Calculated properties

| compound | system | functional | remark | base-10 logarithm of the reaction probability per incident gas molecule at 300 °C, if not blocked by the layer |
|---|---|---|---|---|
| surface reaction MoCl<sub>5</sub>_ads → MoCl<sub>4</sub>_ads + Cl_ads on Mo(110) with 3.6 × 10¹⁴ cm⁻² of preadsorbed CH<sub>3</sub> | 1.12 nm² cell | harmonic transition-state theory on RPBE//rev-vdW-DF2 | the saddle has no imaginary mode on a rigid slab; the layer rearranges into a higher form than its reference, and a lower one may exist; may be too fast, as any rise to the separated fragments isn't counted | 0.0 |
| reaction Ru(PhEt)(chd)* → Ru(chd)* + PhEt* on Ru(0001) precovered with 10.1 H per nm² | 1.59 nm² cell, PhEt: ethylbenzene, chd: 1,3-cyclohexadiene | harmonic transition-state theory on RPBE//rev-vdW-DF2 | the search may have missed a lower arrangement of the layer; the path may rise further; any barrier to entering the layer is left out; only an estimate, as no saddle converged; may be too fast, as any rise to the separated fragments isn't counted | -25.0 |
| Rh(CH<sub>2</sub>CHCH<sub>2</sub>)<sub>3</sub>* → Rh(CH<sub>2</sub>CHCH<sub>2</sub>)<sub>2</sub>* + CH<sub>2</sub>CHCH<sub>2</sub>* on NH-precovered Rh(111) (3.8 NH/nm²) | 1.57 nm² cell | harmonic transition-state theory on rev-vdW-DF2 | this method missed its lab check on clean surfaces' barriers; any barrier to entering the layer is left out; only an estimate, as no saddle converged; may be too fast, as any rise to the separated fragments isn't counted | -0.2 |
| dissociation of adsorbed H<sub>2</sub>O into adsorbed OH and H on O-precovered Ir(111) (5.8 O atoms per nm²) | 1.03 nm² cell | harmonic transition-state theory on RPBE//rev-vdW-DF2 | any barrier to entering the layer is left out | -10.0 |